Computed values

r2SCAN meta-GGA run on 4H-carborundum (space group P6_3mc), carbon vacancy defect, k configuration on the C sublattice, M(q = 0) = 0 μ_B, M(q = -1) = 1 μ_B (remark: one charge is never the lowest (negative U); this method missed its lab check) finished: (0/-) defect level above the top of the valence band = 2.27 eV, (0/-) defect level below the bottom of the conduction band = 0.33 eV
HSE06 hybrid DFT run on tetragonal zirconium oxide, chromium interstitial (remark: a lower state may be missing; less sure for a partly filled d or f shell; the host's gap may be too narrow; this method missed its lab check) finished: (3+/2+) defect level above the top of the valence band = 3.89 eV, (3+/2+) defect level below the bottom of the conduction band = 1.84 eV, (2+/+) defect level above the top of the valence band = 4.23 eV, (2+/+) defect level below the bottom of the conduction band = 1.50 eV, (+/0) defect level above the top of the valence band = 5.06 eV, (+/0) defect level below the bottom of the conduction band = 0.67 eV
r2SCAN+rVV10 with HSE06 band edges run on 2H-tungsten(IV) selenide, nickel at the tungsten position (remark: less sure for a partly filled d or f shell; a charge may not be stable; this method missed its lab check) finished: (-/2-) defect level above the top of the valence band = 1.27 eV, (-/2-) defect level below the bottom of the conduction band = 0.23 eV
r2SCAN+rVV10 + spin-orbit coupling run on S adsorbed on free-standing monolayer 1T-HfS2 (remark: one charge is never the lowest in HSE06 (negative U); such values missed their lab check) finished: (0/-) defect level above the top of the valence band = 2.20 eV, (0/-) defect level below the bottom of the conduction band = -0.64 eV, position of the 0/-1 defect transition level relative to E_vac = -4.44 eV, (-/2-) defect level above the top of the valence band = 1.20 eV, (-/2-) defect level below the bottom of the conduction band = 0.37 eV, position of the -1/-2 defect transition level relative to E_vac = -5.44 eV
HSE06 hybrid DFT run on zinc blende gallium(III) phosphide (space group F-43m), chromium interstitial (remark: a lower state may be missing; less sure for a partly filled d or f shell; this method missed its lab check) finished: (+/0) defect level above the top of the valence band = 2.20 eV, (+/0) defect level below the bottom of the conduction band = 0.06 eV
r2SCAN+rVV10 run on O_N (inner site) in free-standing monolayer WSi2N4 (remark: such values missed their lab check) finished: (+/-) defect level above the top of the valence band = 1.58 eV, (+/-) defect level below the bottom of the conduction band = 0.67 eV, position of the +1/-1 defect transition level relative to E_vac = -3.64 eV
rev-vdW-DF2 run on titanium interstitial embedded in the layer of an unsupported 2H-WS2 monolayer (remark: the same atoms are lower as another defect; such values missed their lab check) finished: (-/2-) defect level above the top of the valence band = 2.35 eV, (-/2-) defect level below the bottom of the conduction band = -0.48 eV, position of the -1/-2 defect transition level relative to E_vac = -3.58 eV
DD-RSH-CAM run on cubic perovskite strontium titanium oxide, ruthenium interstitial (remark: a lower state may be missing; less sure for a partly filled d or f shell; a charge may not be stable; this method missed its lab check) finished: (3+/2+) defect level above the top of the valence band = 2.55 eV, (3+/2+) defect level below the bottom of the conduction band = 1.72 eV, (2+/+) defect level above the top of the valence band = 2.74 eV, (2+/+) defect level below the bottom of the conduction band = 1.53 eV
DD-RSH-CAM run on wurtzite aluminium nitride (space group P6_3mc), manganese at the aluminum position (remark: less sure for a partly filled d or f shell; this method missed its lab check) finished: (2+/+) defect level above the top of the valence band = 0.61 eV, (2+/+) defect level below the bottom of the conduction band = 5.79 eV, (+/0) defect level above the top of the valence band = 1.28 eV, (+/0) defect level below the bottom of the conduction band = 5.12 eV, (0/-) defect level above the top of the valence band = 2.38 eV, (0/-) defect level below the bottom of the conduction band = 4.02 eV; vs experiment: AlN (P63mc): defect level above the valence band = 2.6 eV (for Mn, deep acceptor, photoionization absorption bands)
DD-RSH-CAM run on cubic aluminium phosphide, fluorine at the phosphorus position finished: (2+/0) defect level above the top of the valence band = 1.27 eV, (2+/0) defect level below the bottom of the conduction band = 1.22 eV
HSE06 hybrid DFT run on alpha-quartz SiO2 (space group P3221), interstitial Cu (remark: a lower state may be missing; less sure for a partly filled d or f shell; the host's gap may be too narrow; this method missed its lab check) finished: (2+/+) defect level above the top of the valence band = 1.46 eV, (2+/+) defect level below the bottom of the conduction band = 6.36 eV, (+/-) defect level above the top of the valence band = 6.16 eV, (+/-) defect level below the bottom of the conduction band = 1.66 eV
r2SCAN meta-GGA run on wurtzite gallium(III) nitride (space group P6_3mc), complex formed by a nitrogen vacancy defect and scandium at the gallium position, M_tot = 1 μ_B at q = +2, M_tot = 0 μ_B at q = +1 (remark: one charge would lose its carrier to a band; this method missed its lab check) finished: (2+/+) defect level above the top of the valence band = -0.12 eV, (2+/+) defect level below the bottom of the conduction band = 2.49 eV
G0W0@r2SCAN + r2SCAN relaxation energies run on ordered Sc0.125Al0.875N (space group Cm), germanium at the aluminum position, chemically ordered alloy, 2a site, 4 N neighbors, mean bond length 1.91 Å (remark: a charge may not be stable; the host's gap may be too narrow; not converged with the cell's size; not checked against measurements) finished: (-/2-) defect level above the top of the valence band = 5.82 eV
HSE06 hybrid DFT run on monoclinic hafnium dioxide, nitrogen at the oxygen position, O sublattice position coordinated by 3 Hf atoms, mean separation 2.08 Å, total spin magnetization 1 μB (charge state +2), 0 μB (charge state +1), metastable state of the +1 defect (remark: it has rearranged away from the named sites; one charge is never the lowest (negative U)) finished: (2+/+) defect level above the top of the valence band = 2.07 eV, (2+/+) defect level below the bottom of the conduction band = 3.65 eV
r2SCAN+rVV10 on r2SCAN geometries run on Mg_i in a-Si:H ([H] = 10 at.%), mean over the most stable site of each cell (remark: not checked against measurements; a learned potential made the glass) finished: (2+/0) defect level above the top of the valence band = 0.22 eV
HSE06 hybrid DFT run on ordered Hf0.5Zr0.5O2 (space group Pc), complex formed by an oxygen vacancy defect and fluorine at the oxygen position, ordered alloy, ground-state structure in each charge state (remark: its two charges lie on unlike sites or axes; not checked against measurements) finished: (0/3-) defect level above the top of the valence band = 5.11 eV, dε(0/-3)/dP, referenced to the VBM = 15 meV/GPa, ∂(E_CBM − ε(0/-3))/∂P = -4 meV/GPa